Simulation summary

Task: estimate the r²SCAN+U result for monoclinic Ca₂NiTeO₆ [P2₁/c].
Answer: bulk elastic modulus 151 GPa

Task: estimate the r²SCAN+rVV10 result for chalcopyrite-type LiPN₂.
Answer: bulk elastic modulus 148 GPa